Simulation summary

Crystal & Symmetry & Case & Method & Work function [eV] \\
\hline
Nb4O5 & #137 & (001) facet, terminated by 2 Nb, with 5 O beneath & r²SCAN & 4.0 \\
Ru5Nb3B2 & #127 & (210) facet, terminated by 2 Ru (out of Ru2B2), with Nb beneath & r²SCAN & 4.4 \\
Mn2NdSi2 & #139 & (101) facet, terminated by a half layer of Nd, with Mn beneath & r²SCAN & 3.1 \\
V3CrMn4 & P4/mmm & (001) surface, ending in Cr over Mn & r²SCAN & 3.7 \\